Relaxed structures from a DFT study of these cases:
- the reaction Fe(HCOO)2* + HCOOH(g) → Fe(HCOO)3* + H* (on O) at a top Fe atom (originally bonded to 5 O) on bare α-Fe2O3(01-12)
- the reaction Fe(HCOO)3* + 3 H* (on O) → Fe vacancy holding 3 H + Fe(HCOO)3(g) at a top Fe atom (originally bonded to 5 O) on bare α-Fe2O3(01-12)
- the reaction Fe* + 3 HCOOH(g) → Fe vacancy holding 3 H + Fe(HCOO)3(g) at a top Fe atom (originally bonded to 5 O) on bare α-Fe2O3(01-12)
- the etch reaction 1/2 Fe2O3(s) + 3 HCOOH(g) → Fe(HCOO)3(g) + 1.5 H2O(g) of bulk Fe2O3 (R-3c)
- a top Fe atom (originally bonded to 5 O) carrying 2 HCOO (the surface has 2 H on its O atoms) on bare α-Fe2O3(01-12)
- a top Fe atom (originally bonded to 5 O) carrying 3 HCOO (the surface has 3 H on its O atoms) on bare α-Fe2O3(01-12)

They can include metastable forms and reference structures, such as a clean host or a free molecule. Learned potentials proposed many of the starting structures, and made any amorphous part.

A slab (3 C, 60 Fe, 6 H and 96 O atoms), relaxed in r2SCAN+rVV10 with the first 50 atoms held:
165
Lattice="11.3597 0 0 0.7456 11.8824 0 0 0 30" pbc="T T F"
O 6.756 0.322 6.004
O 8.846 2.264 6
O 2.361 2.699 6.004
O 4.451 4.641 6
O 9.326 5.075 6.004
O 11.416 7.017 6
O 4.932 7.452 6.004
O 7.021 9.393 6
O 11.896 9.828 6.004
O 2.627 11.77 6
Fe 8.543 0.451 6.428
Fe 1.007 1.45 6.427
Fe 4.148 2.827 6.428
Fe 7.972 3.827 6.427
Fe 11.113 5.204 6.428
Fe 3.577 6.203 6.427
Fe 6.718 7.58 6.428
Fe 10.542 8.58 6.427
Fe 2.323 9.957 6.428
Fe 6.147 10.956 6.427
O 10.634 0.677 7.007
O 4.448 0.952 7.003
O 6.24 3.054 7.007
O 11.413 3.328 7.003
O 1.845 5.43 7.007
O 7.018 5.705 7.003
O 8.81 7.807 7.007
O 2.623 8.081 7.003
O 4.415 10.183 7.007
O 9.588 10.458 7.003
Fe 2.974 0.043 7.816
Fe 6.285 1.32 7.816
Fe 9.939 2.419 7.816
Fe 1.891 3.697 7.816
Fe 5.544 4.796 7.816
Fe 8.855 6.073 7.816
Fe 1.149 7.172 7.816
Fe 4.461 8.45 7.816
Fe 8.114 9.549 7.816
Fe 11.426 10.826 7.816
O 8.187 1.076 8.26
O 1.725 1.498 8.261
O 3.792 3.453 8.26
O 8.69 3.874 8.261
O 10.757 5.829 8.26
O 4.295 6.251 8.261
O 6.363 8.206 8.26
O 11.26 8.627 8.261
O 1.968 10.582 8.26
O 6.865 11.004 8.261
O 5.609 1.517 9.61
O 10.47 1.963 9.61
O 1.212 3.904 9.606
O 6.085 4.333 9.611
O 8.178 6.259 9.61
O 1.672 6.71 9.611
O 3.774 8.646 9.604
O 8.651 9.081 9.605
O 10.748 11.02 9.606
O 4.254 11.467 9.61
Fe 8.852 0.631 9.984
Fe 0.991 1.807 9.987
Fe 4.456 3.012 9.982
Fe 7.971 4.18 9.991
Fe 11.409 5.398 9.987
Fe 3.555 6.569 9.981
Fe 7.027 7.755 9.98
Fe 10.533 8.95 9.985
Fe 2.627 10.142 9.987
Fe 6.142 11.317 9.983
O 2.908 2.171 10.747
O 3.708 4.811 10.744
O 5.472 6.92 10.745
O 6.265 9.551 10.715
O 1.136 0.053 10.761
O 8.095 2.425 10.782
O 9.87 4.537 10.764
O 10.661 7.187 10.761
O 1.076 9.301 10.763
O 8.048 11.671 10.756
Fe 3.09 0.406 11.499
Fe 6.532 1.571 11.539
Fe 10.015 2.788 11.537
Fe 2.14 3.994 11.489
Fe 5.659 5.16 11.494
Fe 9.103 6.346 11.54
Fe 1.204 7.538 11.533
Fe 4.734 8.72 11.51
Fe 8.188 9.892 11.499
Fe 11.697 11.087 11.547
O 4.956 0.255 11.905
O 9.793 0.711 11.873
O 0.542 2.661 11.878
O 5.402 3.085 11.891
O 7.52 5.02 11.92
O 0.988 5.474 11.913
O 3.097 7.393 11.877
O 7.957 7.833 11.882
O 10.07 9.8 11.901
O 3.579 10.216 11.892
O 2.356 0.728 13.226
O 2.809 3.532 13.223
O 4.904 5.458 13.216
O 11.838 7.888 13.248
O 5.379 8.26 13.239
O 7.417 10.113 13.198
O 7.138 1.092 13.316
O 9.275 3.031 13.324
O 9.745 5.845 13.266
O 0.983 10.659 13.293
Fe 9.045 0.981 13.599
Fe 1.133 2.215 13.648
Fe 4.694 3.32 13.649
Fe 3.666 6.892 13.62
Fe 8.157 4.598 13.721
Fe 11.578 5.656 13.692
Fe 7.396 8.182 13.721
Fe 10.526 9.365 13.711
Fe 2.873 10.472 13.657
Fe 6.393 11.573 13.667
O 10.994 1.352 14.407
O 9.2 8.309 14.395
O 4.841 1.557 14.532
O 6.601 3.734 14.485
O 0.404 3.94 14.511
O 2.175 6.032 14.477
O 2.925 8.701 14.466
O 4.801 10.796 14.486
O 7.355 6.379 14.58
O 10.063 11.165 14.559
Fe 3.123 0.775 15.041
Fe 5.643 5.55 15.049
Fe 1.259 7.788 15.007
Fe 4.853 8.89 14.978
Fe 2.465 4.165 15.077
Fe 12.044 11.472 15.113
Fe 6.663 1.991 15.201
Fe 10.125 3.102 15.241
Fe 9.363 6.589 15.356
O 8.528 1.648 15.501
O 2.215 2.331 15.472
O 4.267 4.286 15.452
O 9.157 4.67 15.524
O 11.236 6.631 15.489
O 4.695 7.067 15.49
O 2.494 11.43 15.476
O 11.757 9.438 15.612
O 7.353 11.553 15.616
O 6.643 8.986 15.691
H 7.015 10.667 15.883
H 11.001 9.349 16.233
Fe 9.188 11.709 16.243
H 6.782 8.221 16.262
O 10.482 0.202 16.974
O 9.468 9.762 16.976
O 10.731 2.448 17.073
O 8.848 7.6 17.087
O 6.345 2.125 17.176
C 8.77 8.808 17.42
C 10.812 1.303 17.544
O 7.796 0.603 18.014
C 6.942 1.524 18.105
H 8.028 9.056 18.197
H 11.206 1.207 18.566
H 6.681 1.842 19.127

A slab (3 C, 60 Fe, 6 H and 96 O atoms), relaxed in r2SCAN+rVV10 with the first 50 atoms held:
165
Lattice="11.3597 0 0 0.7456 11.8824 0 0 0 30" pbc="T T F"
O 6.756 0.322 6.004
O 8.846 2.264 6
O 2.361 2.699 6.004
O 4.451 4.641 6
O 9.326 5.075 6.004
O 11.416 7.017 6
O 4.932 7.452 6.004
O 7.021 9.393 6
O 11.896 9.828 6.004
O 2.627 11.77 6
Fe 8.543 0.451 6.428
Fe 1.007 1.45 6.427
Fe 4.148 2.827 6.428
Fe 7.972 3.827 6.427
Fe 11.113 5.204 6.428
Fe 3.577 6.203 6.427
Fe 6.718 7.58 6.428
Fe 10.542 8.58 6.427
Fe 2.323 9.957 6.428
Fe 6.147 10.956 6.427
O 10.634 0.677 7.007
O 4.448 0.952 7.003
O 6.24 3.054 7.007
O 11.413 3.328 7.003
O 1.845 5.43 7.007
O 7.018 5.705 7.003
O 8.81 7.807 7.007
O 2.623 8.081 7.003
O 4.415 10.183 7.007
O 9.588 10.458 7.003
Fe 2.974 0.043 7.816
Fe 6.285 1.32 7.816
Fe 9.939 2.419 7.816
Fe 1.891 3.697 7.816
Fe 5.544 4.796 7.816
Fe 8.855 6.073 7.816
Fe 1.149 7.172 7.816
Fe 4.461 8.45 7.816
Fe 8.114 9.549 7.816
Fe 11.426 10.826 7.816
O 8.187 1.076 8.26
O 1.725 1.498 8.261
O 3.792 3.453 8.26
O 8.69 3.874 8.261
O 10.757 5.829 8.26
O 4.295 6.251 8.261
O 6.363 8.206 8.26
O 11.26 8.627 8.261
O 1.968 10.582 8.26
O 6.865 11.004 8.261
O 5.609 1.516 9.61
O 10.468 1.959 9.61
O 1.212 3.903 9.605
O 6.085 4.332 9.61
O 8.179 6.262 9.608
O 1.675 6.711 9.61
O 3.775 8.646 9.603
O 8.651 9.084 9.604
O 10.748 11.019 9.606
O 4.251 11.464 9.61
Fe 8.852 0.626 9.983
Fe 0.99 1.81 9.985
Fe 4.456 3.012 9.983
Fe 7.971 4.184 9.99
Fe 11.409 5.399 9.988
Fe 3.557 6.57 9.982
Fe 7.029 7.76 9.983
Fe 10.529 8.951 9.985
Fe 2.628 10.14 9.986
Fe 6.14 11.315 9.983
O 2.906 2.17 10.746
O 3.711 4.81 10.744
O 5.473 6.92 10.744
O 6.263 9.554 10.721
O 1.134 0.052 10.763
O 8.098 2.425 10.781
O 9.872 4.536 10.758
O 10.663 7.189 10.761
O 1.076 9.302 10.765
O 8.044 11.671 10.759
Fe 3.071 0.406 11.499
Fe 6.538 1.574 11.531
Fe 10.015 2.791 11.531
Fe 2.142 3.995 11.49
Fe 5.659 5.161 11.494
Fe 9.101 6.354 11.539
Fe 1.207 7.536 11.532
Fe 4.734 8.718 11.515
Fe 8.182 9.892 11.519
Fe 11.7 11.082 11.552
O 4.941 0.255 11.896
O 9.793 0.705 11.874
O 0.54 2.661 11.875
O 5.403 3.081 11.89
O 7.523 5.019 11.908
O 0.992 5.474 11.911
O 3.099 7.393 11.878
O 7.956 7.843 11.885
O 10.07 9.802 11.906
O 3.577 10.214 11.9
O 2.346 0.73 13.226
O 2.811 3.529 13.223
O 4.908 5.456 13.216
O 11.848 7.888 13.247
O 5.377 8.255 13.238
O 7.421 10.141 13.21
O 7.137 1.086 13.318
O 9.278 3.025 13.318
O 9.752 5.835 13.254
O 0.98 10.651 13.304
Fe 9.052 0.983 13.597
Fe 1.121 2.222 13.647
Fe 4.696 3.318 13.649
Fe 3.678 6.897 13.625
Fe 6.35 11.582 13.636
Fe 8.164 4.602 13.709
Fe 11.577 5.649 13.692
Fe 7.395 8.159 13.748
Fe 10.536 9.35 13.708
Fe 2.889 10.45 13.677
O 10.995 1.339 14.41
O 9.213 8.295 14.386
O 4.837 1.551 14.533
O 6.605 3.734 14.466
O 0.402 3.933 14.507
O 2.186 6.029 14.476
O 7.369 6.349 14.547
O 2.933 8.698 14.485
O 4.79 10.8 14.508
O 10.03 11.17 14.587
Fe 3.101 0.786 15.032
Fe 1.267 7.781 15.009
Fe 4.904 8.868 15.01
Fe 2.473 4.168 15.076
Fe 5.659 5.546 15.053
Fe 12.044 11.455 15.102
Fe 6.698 1.989 15.165
Fe 10.118 3.096 15.244
O 4.278 4.283 15.45
Fe 9.365 6.584 15.369
O 8.558 1.672 15.506
O 2.213 2.339 15.482
O 9.162 4.666 15.525
O 11.247 6.617 15.474
O 4.704 7.059 15.479
O 2.482 11.435 15.491
O 6.715 8.958 15.596
O 11.738 9.43 15.615
H 7.077 9.863 15.561
O 7.33 11.634 15.663
H 10.986 9.332 16.238
Fe 9.246 11.715 16.281
H 6.686 11.665 16.381
O 10.472 0.198 16.994
O 9.395 9.763 16.971
O 10.758 2.441 17.079
O 8.939 7.569 17.081
O 6.353 2.159 17.159
C 8.708 8.767 17.357
C 10.86 1.297 17.541
O 7.798 0.651 18.019
H 7.866 8.97 18.034
C 7 1.624 18.095
H 11.332 1.187 18.528
H 6.839 2.043 19.1

A molecule (3 C, 1 Fe, 3 H and 6 O atoms, net moment 5 μB), relaxed in r2SCAN+rVV10:
13
pbc="F F F"
Fe 0.002 -0.001 0.001
O 0.538 0.723 1.844
C -0.536 0.237 2.301
O -1.321 -0.377 1.523
H -0.785 0.347 3.363
O 1.187 -1.674 -0.034
C 0.413 -2.155 -0.909
O -0.583 -1.479 -1.296
H 0.603 -3.149 -1.329
O 1.157 1.228 -1.164
C 0.123 1.918 -1.392
O -0.978 1.578 -0.872
H 0.18 2.804 -2.035

A molecule (3 C, 1 Fe, 3 H and 6 O atoms, net moment 1 μB), relaxed in r2SCAN+rVV10:
13
pbc="F F F"
Fe 0 0 0
O 1.867 -0.484 0.254
C 2.093 0.006 -0.891
O 1.109 0.491 -1.52
H 3.1 0.008 -1.319
O -0.684 -1.503 -1.028
C -1.744 -0.835 -1.198
O -1.796 0.316 -0.676
H -2.584 -1.237 -1.774
O 0.261 1.501 1.208
C -0.349 0.829 2.089
O -0.757 -0.322 1.761
H -0.517 1.228 3.094
